Simulation summary

## inner-sphere complexation of [SnCl2(H2O)4]²⁺ with Cl⁻ in water to give [SnCl3(H2O)3]⁺ and H2O
LC-ωPBE-D3(BJ)/SMD//B3LYP-D4 with no outer waters results
remark: the same calculation in ωB97M-V/SMD missed its lab check; the method's mean absolute error on like measurements is 8.8 log units
log10 of the binding constant at 25 °C: 18.1

## reaction CH3C(CH2)CH2* → tmm* + H* on Ru/Si-terminated CsCl-type RuSi(110), tmm: trimethylenemethane
RPBE//rev-vdW-DF2 results
remark: not checked against measurements
reaction energy (each species adsorbed separately): 0.56 eV

## interstitial H near the pseudomorphic Al0.25Ga0.75N/GaN(0001) interface, 2.5 Å into the GaN from interface 2, the N face, (000-1), of GaN against Al0.25Ga0.75N, bonded to 1 N at charge +1, bonded to 3 Ga at charge -1, Fermi level at the VBM of GaN, against H2 molecules
HISS results
remark: one site in one model; not checked against measurements
formation energy (charge +1): -1.16 eV
formation energy (charge 0): 3.13 eV
formation energy (charge -1): 5.52 eV

## AlH3(N(CH3)3) adsorbed on Al-terminated θ-CuAl2(001) precovered with 8.2 Cl per nm², 1.46 nm² cell
rev-vdW-DF2 results
remark: this method missed its lab check on clean surfaces; the surface itself rearranges
adsorption energy (negative if bound): -2.10 eV

## monoclinic indium gallium zinc oxide in P2/m, v_Ga-v_O complex, Ga and Zn ordered in rows, charge 0, spin 1/2, on the O site with 2 Ga and 2 Zn at a mean 1.99 Å, about C1 symmetry, nucleus: Zn with 4 O at 1.96 to 1.99 Å, 1.99 Å from the atom with the most spin
PBEsol on HSE06 geometries results
remark: the isotropic part lacks core polarization
isotropic ⁶⁷Zn hyperfine coupling a: -14.5 MHz
axial ⁶⁷Zn hyperfine coupling b (A∥ = a + 2b): -2.64 MHz

## reaction Mo(CH3C(CH2)(CH3)N)((CH3)3CN)* → Mo((CH3)3CN)* + CH3C(CH2)(CH3)N* on Si-terminated tetragonal MoSi2(112)
harmonic transition-state theory on optB88-vdW//rev-vdW-DF2 results
remark: the same calculation in rev-vdW-DF2 missed its lab check on barriers; the surface itself rearranges; a much lower path may exist; no saddle, and the path may rise further
log10 of the backward rate constant in s⁻¹ (300 °C, per site at unit coverages): 2.8

## wurtzite AlN with Mg on 16.7% of the cation sites and Hf on 16.7% of the cation sites, (0001) film at +1% biaxial strain, one quasi-random Al32Mg8Hf8N48 cell
r2SCAN+rVV10 results
remark: this method missed its lab check
electromechanical coupling kt²: 24.4 %

## O vacancy in the vicinity of the a-InGa3Zn2O8/a-Al2O3 interface, 0.3 Å into the amorphous InGa3Zn2O8 from interface 1
DFT (r2SCAN) results
remark: one site in one model; shallow levels aren't counted; includes a wider rearrangement of the stack; a lower structure may be missing
stable charge across the gap of amorphous InGa3Zn2O8: 2 e

## aqueous [ZrCl(OH)(H2O)6]²⁺ ion, dodecahedral, singlet
B3LYP-D4/C-PCM with no outer waters results
highest harmonic wavenumber: 3817 cm-1

## adsorbate-free Si(001)-(2×1) strained biaxially by −1.5% in the surface plane, reaction Si2H6(g) → SiH3* + SiH3* (dissociative adsorption; the two halves go to facing atoms of two dimer rows) at whichever two nearby dimer atoms give the lowest path (bare Si and bare Si), 2.29 nm² cell
transition-state theory on RPBE//r2SCAN+rVV10 results
remark: r2SCAN+rVV10 missed its lab check on barriers; a state with two lone dangling bonds may have a lower, spin-polarized form
log10 of the rate of crossing the barrier in s⁻¹ (from the gas at 1 Torr, per free site, 400 °C): -4.5
log10 of the rate of crossing the barrier in s⁻¹ (from the gas at 1 Torr, per free site, 600 °C): -2.9
log10 of the rate of crossing the barrier in s⁻¹ (from the gas at 1 Torr, per free site, 800 °C): -2.0
log10 of the rate of crossing the barrier in s⁻¹ (from the gas at 1 Torr, per free site, 1000 °C): -1.3

## nitrided Si(001)/SiO2 stack, O atom (bonded to 2 Si at 1.63 to 1.65 Å with an angle of 153°; 3.2 Å from the defect's centre; 0.9 Å into the amorphous SiO2 from the interface) at an N dangling bond (backed by two Si) with Se in place of the N (charge 0; 2.1 Å into the amorphous SiO2 from the interface) in a stack
r2SCAN ΔSCF on HSE06 geometries results
remark: atoms' shifts narrowly missed their lab check; one small model of the interface
core-level O 1s binding-energy shift (relative to the same atom without the defect): 0.12 eV

## initially bare AlN(10-10), after adsorbing 6.5 F per nm², 0.93 nm² cell
r2SCAN+rVV10 results
remark: a rebuilt layer, which a real surface needn't reach
mean Bader charge (added F bonded to 1 Al): -0.89 e
mean F-Al bond length (added F bonded to 1 Al): 1.672 Å

## 3C-carborundum in F-43m, Y_Si, charge -1, no free-carrier scattering, 1e20 defects/cm³
HSE06 (partly with r2SCAN force constants) + T-matrix and Boltzmann transport results
remark: the same calculation in r2SCAN missed its lab check on dopants that give free carriers; the defect's scattering is probably a little low; may not be converged in the phonon mesh; from a small supercell, whose images affect the defect strongly
lattice thermal conductivity at 300 K (free paths limited by boundaries to 20 nm): 30.9 W/(m K)
lattice thermal conductivity at 300 K (free paths limited by boundaries to 100 nm): 67.1 W/(m K)
lattice thermal conductivity at 300 K (free paths limited by boundaries to 1000 nm): 104 W/(m K)

## amorphous Ga2O3 (a-Ga2O3), O atom (bonded to 3 Ga; 2.83 Å from the defect) at an O vacancy holding one H (charge -1; as H on metal; the missing O was bonded to 3 Ga; nearest metals Ga at 1.3 Å, Ga at 1.6 Å, Ga at 2.6 Å, Ga at 3.5 Å and Ga at 3.5 Å)
HSE06 on r2SCAN geometries results
remark: such values missed their lab check; a learned potential made the glass; metals trap two of the electrons, and in HSE06 such forms are almost never as stable as charge +1
quadrupole coupling C_Q of ¹⁷O: 5.55 MHz

## initially bare monoclinic ZrO2(-111), after replacing 0.8 O per nm² by 2 F each, reaction O(surface) + 2 HF(g) → 2 F(surface) + H2O(g), 1.33 nm² cell
RPBE//r2SCAN+rVV10 results
remark: not checked against measurements
mean reaction energy (from zero up to this coverage): -1.88 eV

## cubic copper in Fm-3m, pair of substitutional magnesium (replacing copper) and interstitial carbon atoms, 108-site supercell, 2.12 Å apart, sharing 4 host neighbours, C beside 5 Cu
DFT (r2SCAN) results
shortest C-Cu distance: 1.85 Å

## amorphous In-Ga-Zn oxide (In:Ga:Zn = 2:1:1), 12 O atoms (those within 4 Å of the defect) at interstitial H (charge -1; as H on metal; nearest metals In at 1.9 Å, In at 1.9 Å, In at 2.9 Å, Zn at 3.3 Å and Ga at 3.4 Å)
DFT (r2SCAN) results
remark: not checked against measurements; a learned potential made the glass; usually not the lowest form at this charge; without the cell's charged background, about 0.2 eV higher per unit of positive charge
mean initial-state O 1s binding-energy shift (relative to the same atoms without the defect): -0.02 eV

## tetragonal LuOs2Si2 in I4/mmm, (001) top surface, current along [100], single crystal with fully diffuse surfaces
r2SCAN + a Boltzmann size-effect model results
remark: not checked against measurements; its bulk resistivity comes from a calculation that missed its lab check
thin-film resistivity at 295 K (5 nm thick): 30.5 μΩ cm
thin-film resistivity at 295 K (10 nm thick): 26.1 μΩ cm
thin-film resistivity at 295 K (20 nm thick): 23.7 μΩ cm

## atomic I adsorbed on Mo/N-terminated β-Mo2N(001)
rev-vdW-DF2 results
shortest bond from adsorbate I to surface Mo: 2.98 Å

## gaseous Bi(NEt2)3
PBE0-D3(BJ) results
dipole moment: 1.12 D
HOMO energy: -5.49 eV
calculated HOMO-LUMO gap: 5.11 eV
zero-point energy: 1090.3 kJ/mol
standard entropy at 298 K: 671 J/(mol K)
harmonic wavenumber of the strongest infrared band: 3122 cm-1

## breaking of the Si-N bond by F⁻(aq) in silicon nitride modeled as the cluster Si(NH2)2(OH)-NH2, 3 further explicit waters, etchant at 1 mol/L, associative path
ωB97M-V/SMD//B3LYP-D4 results
remark: this method missed its lab check
electronic energy of the reactant complex relative to the separated reactants: -50.9 kJ/mol
electronic energy of the first transition state relative to the separated reactants (Si-F forms): -15.2 kJ/mol
electronic energy of the first intermediate relative to the separated reactants (adduct): -39.8 kJ/mol
electronic energy of the second transition state relative to the separated reactants (H transfer): -21.5 kJ/mol
electronic energy of the second intermediate relative to the separated reactants (adduct): -43.7 kJ/mol
electronic energy of the third transition state relative to the separated reactants (Si-N breaks and H transfer): -23.7 kJ/mol

## wurtzite GaN in P63mc, La on Ga's site, neutral
hybrid DFT (HSE06) results
remark: from a small supercell, whose images affect the defect strongly
distance from La to N (the 3 nearest N): 2.26 Å
stretching force constant between La and N (the 3 nearest N): 9.6 eV/Å²
distance from La to N (the 4th nearest N): 2.30 Å
stretching force constant between La and N (the 4th nearest N): 8.0 eV/Å²

## reaction Hf(HN(CH3)2)(N(CH3)2)2(NH)* → Hf(N(CH3)2)2(NH)* + HN(CH3)2* on Hf/N-terminated HfN(100)
optB88-vdW//rev-vdW-DF2 results
remark: this method puts whole depositions too far uphill; the program warned about an electronic state
reaction energy (each species adsorbed separately): 0.05 eV

## clean ruthenium (0001) surface, reaction Ru(tmm)(CO)3 → C7H5O3Ru* + H* (by C-H scission; Ru(tmm)(CO)3 = tricarbonyl(trimethylenemethane)ruthenium) at a full inhibitor layer of butylphosphonic acid (bound by BuPO3H2 → PC4H10O3* + ½ H2; 5.7 per nm²), less one molecule per cell,, 1.57 nm² cell, gas at 10 Pa
transition-state theory on optB88-vdW//r2SCAN+rVV10 results
remark: not checked against measurements; assumes that the H is carried off; from a constrained structure, not a true saddle; the reference layer relaxed to a lower form; the top may be a constrained point on the way into the layer; with estimated vibrations
log10 of the net rate per site in s⁻¹, ignoring competing reactions (150 °C): -21.1
log10 of the net rate per site in s⁻¹, ignoring competing reactions (250 °C): -17.3
log10 of the net rate per site in s⁻¹, ignoring competing reactions (350 °C): -14.7

## cubic gallium monoarsenide, Si_i, charge +2, no free-carrier scattering
PBEsol (partly with r2SCAN force constants) + T-matrix and Boltzmann transport results
remark: the same calculation in r2SCAN missed its lab check on dopants that give free carriers; the defect's scattering is probably a little low; from a small supercell, whose images affect the defect strongly
threshold defect concentration (lowering the lattice thermal conductivity at 300 K by 10%): 1.6e+19 cm⁻³
threshold defect concentration (lowering the lattice thermal conductivity at 300 K by 50%): 3e+20 cm⁻³

## α-cristobalite SiO2(101) surface with 4.9 single silanol groups per nm², C atom (in C2H6NSi; bonded to 3 H and N) of the adsorbed product of the step O-SiH(NMe2)2* → O-SiH(NMeCH2)* + HNMe2 (earlier: SiH(NMe2)3 binds at O-H and loses NMe2 as HNMe2), coverage 0.61 per nm²
PBEsol ΔSCF on r2SCAN+rVV10 geometries results
remark: its lab check passed, but had no case like this; the product may have lower forms
core-level C 1s binding energy (from the vacuum level of the adsorbate-free surface, calibrated to one measured line): 291.35 eV

## cubic SrPb3 in Pm-3m, r2SCAN structure
LAK + Boltzmann transport with a constant mean free path results
remark: not checked against measurements; the lattice has imaginary phonons at 295 K in one or more functionals
transverse orbital magnetoresistance Δρ/ρ (averaged over three axes, with field times mean free path at 100 T nm): 7.8 %
transverse orbital magnetoresistance Δρ/ρ (averaged over three axes, with field times mean free path at 1000 T nm): 150 %
longitudinal orbital magnetoresistance Δρ/ρ (averaged over three axes, with field times mean free path at 100 T nm): 2.5 %
longitudinal orbital magnetoresistance Δρ/ρ (averaged over three axes, with field times mean free path at 1000 T nm): 20 %

## the first intermediate in the aqueous cleavage of the Si-Si bond of Si(OH)3-SiH3 (a cluster model of silicon) by F⁻, 2 further explicit waters, etchant at 1 mol/L, associative path; at this point: adduct
ωB97M-V/SMD//B3LYP-D4 results
Si-Si Wiberg bond order (bond to the leaving group): 0.86
intrinsic atomic orbital charge on the central Si: 1.57 e
intrinsic atomic orbital charge on the leaving Si: 0.25 e
Si-F Wiberg bond order (new bond): 0.42

## D8m pentamolybdenum trisilicide, (101) top surface, current in that plane and perpendicular to [11-1], single crystal with fully diffuse surfaces
r2SCAN + a Boltzmann size-effect model results
remark: not checked against measurements; its bulk resistivity comes from a calculation that missed its lab check
thin-film resistivity at 295 K (5 nm thick): 54.6 μΩ cm
thin-film resistivity at 295 K (10 nm thick): 47.2 μΩ cm
thin-film resistivity at 295 K (20 nm thick): 43.6 μΩ cm

## nickel disilicide, (110)-oriented surface, fluorite structure, unreconstructed, terrace ending in a whole Si-Ni-Si layer, vicinal to (111), second lowest-energy edge termination in PBEsol at midway chemical potentials, whose least coordinated atom is Ni with 4 neighbours, with 1 fewer Si atom per period than the crystal and its terraces would have
DFT (PBEsol) results
remark: not checked against measurements
surface energy (chemical potentials midway between the pure elements' limits): 2.0 J/m²

## gas-phase dissociative ionization e⁻ + SiH3(OEt) → SiH3⁺ + OEt + 2 e⁻
CCSD(T)//ωB97X-D3(BJ) results
remark: not checked against measurements; a structure keeps a stray imaginary mode
thermochemical threshold energy at 0 K: 12.83 eV

## splitting of CH3C(O)2CHC(CH3)O* into co-products CH3C(CH)O* and CH3C(O)O* on the (0001) face of cobalt
harmonic transition-state theory on RPBE//rev-vdW-DF2 results
log10 of the forward rate constant in s⁻¹ (200 °C): 10.0
log10 of the forward rate constant in s⁻¹ (300 °C): 10.6
log10 of the forward rate constant in s⁻¹ (400 °C): 11.1
log10 of the backward rate constant in s⁻¹ (300 °C, per site at unit coverages): -1.9